When Co at a (11-21)[1-100] STGB in hcp Ru (substituted for Ru, areal solute concentration 4.77 atoms/nm²) is calculated with DFT (LDA) (remark: the functionals differ on the solute's moment), the moment on the Co solute atom is 0.00 μB.
When Co at the Σ9 (111)/(-1-15)[1-10] asymmetric tilt grain boundary in fcc Cu (substituted for Cu, areal solute concentration 1.0 atoms/nm²) is calculated with DFT-PBEsol (remark: a lower structure may exist; the solute's site lies off the boundary plane), the moment on the Co solute atom is 1.28 μB.
When Co in the Σ = 5 (210) symmetric tilt boundary of fcc Ir, tilt axis [001] (substituted for Ir, areal solute concentration 6.05 atoms/nm²) is calculated with DFT-PBEsol, the moment on the Co solute atom is 1.28 μB.
We ran DFT (LDA) on Co on the Al site at the Σ3 (112)[1-10] symmetric tilt grain boundary of CsCl-type RuAl (4.59 solute atoms/nm²) and found that its moment on the Co solute atom is 1.20 μB.